First-principles data

| Crystal | Space group | System | Functional | Result |
|---|---|---|---|---|
| HfVO4 | P4/mmm | - | LDA (VWN) | net magnetization 0.2 μB/atom |
| Hf2ZrTaO8 | Pmm2 | -1% biaxial strain in the (001) plane | DFT (PBEsol) | calculated Eg 0.0 eV |